Simulation summary

Si7C (#38) (using the Ge7C cell parameters) was studied in SG4, where its density of states within about 0.2 eV of the Fermi level equals 0.093 states/eV per atom.
CaInGeH (#156) was studied in LDA, where its formation energy equals -0.41 eV per atom.
the Ta-Au compound TaAu (#123) was studied in HSE06, where its density of states within about 0.4 eV of the Fermi level equals 0.510 states/eV per atom and its highest zone-centre vibration of the computed cell equals 162.9 cm⁻¹.
Within r2SCAN, MoSiGe (#153) (P = 3 GPa) (remark: without LO-TO splitting) is found to have a highest zone-center phonon of 364 cm⁻¹.
In2Al3P4Sb (#160) was studied in LDA, where its formation energy equals -0.31 eV per atom.
Within PBEsol, the Sr-La-Al compound SrLa2Al2 (#65) is found to have a volume of 33.0 Å³ per atom.
the gold indium telluride AuInTe4 (#12) ((001) plane strained biaxially by -1.5%) was studied in PBEsol (remark: without LO-TO splitting), where its highest zone-center phonon equals 158 cm⁻¹.
MgZn3Si4As8 (P1) was studied in HSE06 (remark: without LO-TO splitting), where its highest zone-center phonon equals 420 cm⁻¹.
Within LDA, the cesium calcium magnesium fluoride Cs2CaMgF6 (#225) is found to have a mean electronic relative permittivity of 2.455, a long-wavelength refractive index (mean over directions) of 1.567 and a birefringence (extraordinary less ordinary index) of 0.000.
Within AK13, GaSbO4 (#13) is found to have a mean electronic relative permittivity of 3.979 and a long-wavelength refractive index (mean over directions) of 1.995.
the Mo-Pd compound MoPd3 (#166) (+6.75% [1-100]/[11-20] shear strain) was studied in SevenNet-l3i5 (machine-learned potential) (remark: without LO-TO splitting), where its highest zone-center phonon equals 224 cm⁻¹.
Within SevenNet-l3i5 (machine-learned potential), the Ga-Sn compound GaSn (#12) (remark: doubtful) is found to have a volume of 23.9 Å³ per atom.